AuAg$_{32}$Li$_{7}$F$_{40}$ (P4); DFT (r2SCAN); calculated density 7.12 g/cm3; energy relative to competing phases 36 meV/atom; cohesive energy per atom 3.24 eV atom⁻¹; Fermi-level density of states 0.04 per eV per atom
Ru$_{2}$Ag$_{2}$O$_{7}$ (Imma); DFT (r2SCAN); calculated density 6.85 g/cm3; cohesive energy per atom 4.21 eV atom⁻¹; Fermi-level density of states 0.381 per eV per atom
ZnNi$_{2}$Si (Fm$\bar{3}$m); DFT (r2SCAN); calculated density 7.87 g/cm3; energy relative to competing phases 59 meV/atom; cohesive energy per atom 4.23 eV atom⁻¹; Fermi-level density of states 0.40 per eV per atom
Cd$_{3}$Hg$_{2}$SeS$_{4}$ (I$\bar{4}$m2); r2SCAN+rVV10; calculated density 6.06 g/cm3; energy relative to competing phases 20 meV/atom; cohesive energy per atom 2.60 eV atom⁻¹
SnPd$_{6}$Y (Fm$\bar{3}$m); DFT (LDA); calculated density 11.19 g/cm3; Fermi-level density of states 0.26 per eV per atom
Zr2Ta4InC4Bi (P3m1); DFT (r2SCAN); calculated density 11.18 g/cm3; cohesive energy per atom 7.17 eV atom⁻¹; Fermi-level density of states 0.29 per eV per atom
GaRu$_{3}$ (P6$_{3}$/mmc); DFT (r2SCAN); calculated density 11.19 g/cm3; energy relative to competing phases 199 meV/atom; cohesive energy per atom 5.40 eV atom⁻¹; Fermi-level density of states 0.79 per eV per atom
OsIrSiP7 (P21); DFT (r2SCAN); calculated density 6.51 g/cm3; energy relative to competing phases 47 meV/atom; cohesive energy per atom 4.87 eV atom⁻¹